DFT results

Task: estimate the DFT (r2SCAN) result for a Zn atom (bonded to 4 O; to 5 O without the defect; 2.43 Å from the defect) at an O vacancy holding one H (charge +1; as H on metal; the missing O was bonded to 1 In and 3 Zn; nearest metals Zn at 2.0 Å, Zn at 2.0 Å, In at 2.4 Å, Zn at 2.4 Å and Zn at 3.2 Å) in amorphous InZnO_x (In/Zn = 1/3) (remark: not checked against measurements; a learned potential made the glass; without the cell's charged background, about 0.2 eV higher per unit of positive charge; with the core hole its sign may differ).
Answer: initial-state Zn 1s core-level binding energy shift relative to the Zn average in the defect-free film 0.57 eV and Zn 1s binding energy shift in the initial-state approximation, relative to the same atom without the defect 0.35 eV

Q: What does DFT (r2SCAN) give for a Zn atom (bonded to 3 O; to 4 O without the defect; 1.90 Å from the defect) at an O vacancy (charge 0; the missing O was bonded to 2 In and 2 Zn; nearest metals In at 1.5 Å, Zn at 1.9 Å, In at 2.6 Å, Zn at 3.0 Å and Zn at 3.0 Å) in amorphous InZnO_x (In/Zn = 1/2) (remark: not checked against measurements; a learned potential made the glass; with the core hole its sign may differ)?
A: The initial-state Zn 1s core-level binding energy shift relative to the Zn average in the defect-free film is 0.80 eV and the Zn 1s binding energy shift in the initial-state approximation, relative to the same atom without the defect is 0.51 eV.

Task: estimate the DFT (r2SCAN) result for a Zn atom (bonded to 4 O; 2.01 Å from the defect) at an O vacancy holding one H (charge +1; as H on metal; the missing O was bonded to 1 In, 1 Ga and 1 Zn; nearest metals Ga at 2.0 Å, Zn at 2.0 Å, In at 2.2 Å, In at 3.2 Å and In at 3.3 Å) in non-crystalline In–Ga–Zn oxide with [In]:[Ga]:[Zn] = 4:2:3 (remark: not checked against measurements; a learned potential made the glass; includes a lasting rearrangement of the glass; without the cell's charged background, about 0.2 eV higher per unit of positive charge; with the core hole its sign may differ).
Answer: initial-state Zn 1s core-level binding energy shift relative to the Zn average in the defect-free film 0.36 eV and Zn 1s binding energy shift in the initial-state approximation, relative to the same atom without the defect 0.40 eV

Q: What does DFT (r2SCAN) give for a Zn atom (bonded to 5 O; 2.29 Å from the defect) at interstitial H (charge +1; as a hydroxyl; nearest metals Zn at 2.3 Å, Ga at 2.5 Å, Zn at 2.6 Å, Ga at 2.7 Å and Zn at 3.4 Å) in amorphous InGaZnO4 (remark: not checked against measurements; a learned potential made the glass; without the cell's charged background, about 0.2 eV higher per unit of positive charge; with the core hole its sign may differ)?
A: The initial-state Zn 1s core-level binding energy shift relative to the Zn average in the defect-free film is -0.08 eV and the Zn 1s binding energy shift in the initial-state approximation, relative to the same atom without the defect is 0.52 eV.

Q: What does DFT (r2SCAN) give for a Zn atom (bonded to 5 O; 3.14 Å from the defect) at an O vacancy (charge 0; the missing O was bonded to 3 Ga; nearest metals Ga at 1.5 Å, Ga at 1.7 Å, Ga at 2.7 Å, Zn at 3.1 Å and Zn at 3.2 Å) in amorphous Ga-Zn oxide (Ga:Zn = 1:1) (remark: not checked against measurements; a learned potential made the glass; with the core hole its sign may differ)?
A: The initial-state Zn 1s core-level binding energy shift relative to the Zn average in the defect-free film is -0.08 eV and the Zn 1s binding energy shift in the initial-state approximation, relative to the same atom without the defect is 0.18 eV.

Q: What does DFT (r2SCAN) give for a Zn atom (bonded to 4 O; 3.91 Å from the defect) at interstitial H (charge -1; as H on metal; nearest metals Zn at 1.6 Å, Zn at 1.7 Å, Zn at 2.7 Å, Zn at 2.8 Å and In at 2.8 Å) in amorphous InZnO_x (In/Zn = 1/5) (remark: not checked against measurements; a learned potential made the glass; usually not the lowest form at this charge; without the cell's charged background, about 0.2 eV higher per unit of positive charge; with the core hole its sign may differ)?
A: The initial-state Zn 1s core-level binding energy shift relative to the Zn average in the defect-free film is 0.28 eV and the Zn 1s binding energy shift in the initial-state approximation, relative to the same atom without the defect is -0.04 eV.

Task: estimate the DFT (r2SCAN) result for a Zn atom (bonded to 4 O; 2.45 Å from the defect) at interstitial H (charge +1; as a hydroxyl; nearest metals Zn at 2.5 Å, Zn at 2.5 Å, In at 2.6 Å, Zn at 2.7 Å and In at 2.7 Å) in non-crystalline In–Ga–Zn oxide with [In]:[Ga]:[Zn] = 1:1:4 (remark: not checked against measurements; a learned potential made the glass; includes a lasting rearrangement of the glass; without the cell's charged background, about 0.2 eV higher per unit of positive charge; with the core hole its sign may differ).
Answer: initial-state Zn 1s core-level binding energy shift relative to the Zn average in the defect-free film 0.04 eV and Zn 1s binding energy shift in the initial-state approximation, relative to the same atom without the defect -0.01 eV

Task: estimate the DFT (r2SCAN) result for a Zn atom (bonded to 4 O; 2.81 Å from the defect) at interstitial H (charge -1; as a hydroxyl; nearest metals Zn at 2.7 Å, In at 2.7 Å, In at 2.8 Å, Zn at 2.8 Å and In at 3.0 Å) in amorphous In-Zn oxide (In:Zn = 1:1) (remark: not checked against measurements; a learned potential made the glass; it may ionize in a larger cell; metals trap two of the electrons, and in HSE06 such forms are almost never as stable as charge +1; includes a lasting rearrangement of the glass; without the cell's charged background, about 0.2 eV higher per unit of positive charge; with the core hole its sign may differ).
Answer: initial-state Zn 1s core-level binding energy shift relative to the Zn average in the defect-free film 0.15 eV and Zn 1s binding energy shift in the initial-state approximation, relative to the same atom without the defect 0.03 eV

Q: What does DFT (r2SCAN) give for a Zn atom (bonded to 4 O; 3.21 Å from the defect) at an O vacancy (charge 0; the missing O was bonded to 1 In and 2 Ga; nearest metals In at 1.5 Å, Ga at 1.7 Å, Ga at 2.8 Å, Zn at 3.2 Å and Zn at 3.3 Å) in non-crystalline In–Ga–Zn oxide with [In]:[Ga]:[Zn] = 2:1:1 (remark: not checked against measurements; a learned potential made the glass; with the core hole its sign may differ)?
A: The initial-state Zn 1s core-level binding energy shift relative to the Zn average in the defect-free film is -0.25 eV and the Zn 1s binding energy shift in the initial-state approximation, relative to the same atom without the defect is -0.02 eV.

Q: What does DFT (r2SCAN) give for a Zn atom (bonded to 4 O; 3.66 Å from the defect) at an O vacancy holding two H (charge 0; as two H on metals; the missing O was bonded to 4 Zn; nearest metals Zn at 1.7 Å, Zn at 1.8 Å, Zn at 2.8 Å, Zn at 2.9 Å and Zn at 3.7 Å) in amorphous GaZnO_x (Ga/Zn = 1/5) (remark: not checked against measurements; a learned potential made the glass; with the core hole its sign may differ)?
A: The initial-state Zn 1s core-level binding energy shift relative to the Zn average in the defect-free film is -0.09 eV and the Zn 1s binding energy shift in the initial-state approximation, relative to the same atom without the defect is -0.04 eV.

Task: estimate the DFT (r2SCAN) result for a Zn atom (bonded to 4 O; to 5 O without the defect; 2.52 Å from the defect) at interstitial H (charge +1; as a hydroxyl; nearest metals In at 2.5 Å, Zn at 2.5 Å, Zn at 2.5 Å, Ga at 2.7 Å and Ga at 3.0 Å) in non-crystalline In–Ga–Zn oxide with [In]:[Ga]:[Zn] = 3:1:2 (remark: not checked against measurements; a learned potential made the glass; without the cell's charged background, about 0.2 eV higher per unit of positive charge; with the core hole its sign may differ).
Answer: initial-state Zn 1s core-level binding energy shift relative to the Zn average in the defect-free film -0.07 eV and Zn 1s binding energy shift in the initial-state approximation, relative to the same atom without the defect 0.06 eV

Q: What does DFT (r2SCAN) give for a Zn atom (bonded to 4 O; 3.64 Å from the defect) at an O vacancy holding one H (charge +1; as H on metal; the missing O was bonded to 2 In and 2 Ga; nearest metals Ga at 1.8 Å, Ga at 2.0 Å, In at 2.3 Å, In at 2.4 Å and Ga at 3.4 Å) in non-crystalline In–Ga–Zn oxide with [In]:[Ga]:[Zn] = 4:1:1 (remark: not checked against measurements; a learned potential made the glass; without the cell's charged background, about 0.2 eV higher per unit of positive charge; with the core hole its sign may differ)?
A: The initial-state Zn 1s core-level binding energy shift relative to the Zn average in the defect-free film is 0.52 eV and the Zn 1s binding energy shift in the initial-state approximation, relative to the same atom without the defect is 0.12 eV.

Task: estimate the DFT (r2SCAN) result for a Zn atom (bonded to 5 O; to 4 O without the defect; 3.58 Å from the defect) at an O vacancy holding two H (charge +2; as one H on metal and a hydroxyl; the missing O was bonded to 1 Ga and 3 Zn; nearest metals Ga at 1.7 Å, Zn at 2.1 Å, Zn at 2.2 Å, Zn at 2.7 Å and Ga at 3.0 Å) in amorphous In-Ga-Zn oxide (In:Ga:Zn = 1:3:2) (remark: not checked against measurements; a learned potential made the glass; includes a lasting rearrangement of the glass; without the cell's charged background, about 0.2 eV higher per unit of positive charge; with the core hole its sign may differ).
Answer: initial-state Zn 1s core-level binding energy shift relative to the Zn average in the defect-free film 0.47 eV and Zn 1s binding energy shift in the initial-state approximation, relative to the same atom without the defect -0.07 eV

Q: What does DFT (r2SCAN) give for a Zn atom (bonded to 4 O; 2.78 Å from the defect) at interstitial H (charge +1; as a hydroxyl; nearest metals Ga at 2.4 Å, Zn at 2.7 Å, Zn at 2.8 Å, Zn at 2.9 Å and Ga at 3.0 Å) in non-crystalline In–Ga–Zn oxide with [In]:[Ga]:[Zn] = 3:1:1 (remark: not checked against measurements; a learned potential made the glass; without the cell's charged background, about 0.2 eV higher per unit of positive charge; with the core hole its sign may differ)?
A: The initial-state Zn 1s core-level binding energy shift relative to the Zn average in the defect-free film is -0.06 eV and the Zn 1s binding energy shift in the initial-state approximation, relative to the same atom without the defect is 0.11 eV.

Task: estimate the DFT (r2SCAN) result for a Zn atom (bonded to 4 O; 2.79 Å from the defect) at an O vacancy holding two H (charge 0; as two H on metals; the missing O was bonded to 3 Ga; nearest metals Ga at 1.9 Å, Ga at 2.0 Å, Ga at 2.4 Å, Ga at 3.3 Å and Ga at 3.4 Å) in amorphous GaZnO_x (Ga/Zn = 2/1) (remark: not checked against measurements; a learned potential made the glass; with the core hole its sign may differ).
Answer: initial-state Zn 1s core-level binding energy shift relative to the Zn average in the defect-free film 0.10 eV and Zn 1s binding energy shift in the initial-state approximation, relative to the same atom without the defect -0.09 eV

Task: estimate the DFT (r2SCAN) result for a Zn atom (bonded to 4 O; 3.65 Å from the defect) at interstitial H (charge +1; as a hydroxyl; nearest metals Zn at 2.4 Å, Zn at 2.5 Å, Zn at 2.7 Å, Ga at 2.9 Å and In at 2.9 Å) in amorphous In-Ga-Zn oxide (In:Ga:Zn = 1:3:6) (remark: not checked against measurements; a learned potential made the glass; without the cell's charged background, about 0.2 eV higher per unit of positive charge; with the core hole its sign may differ).
Answer: initial-state Zn 1s core-level binding energy shift relative to the Zn average in the defect-free film 0.03 eV and Zn 1s binding energy shift in the initial-state approximation, relative to the same atom without the defect 0.00 eV